MgAgF4 in P2_1/c, monoclinic / DFT-PBEsol / DOS near EF (about ±0.4 eV) 0.402 states/eV per atom
Sc3PtZn3Si2 in P-62m, hexagonal, (10-10) face, film thickness 11.3 Å / HSE12s / DOS near EF (about ±0.2 eV) 0.278 states/eV per atom